crystal  symmetry  theory  remark  mixing energy relative to SrNi2Zn3 and SrNi2Mg3 in the P6/mmm structure [meV/atom]
Sr2Ni4Mg5Zn  Cmmm, no. 65  r²SCAN-L  doubtful: the cell and its end members may not have kept one structure  -0.273
Sr2Ni4Mg3Zn3  Cmmm, no. 65  PET-OMat-S (machine-learned potential)  doubtful: the cell and its end members may not have kept one structure  10.29
Sr2Ni4MgZn5  Cmmm, no. 65  AM05  doubtful: it includes the strain energy of another functional's geometry  -0.658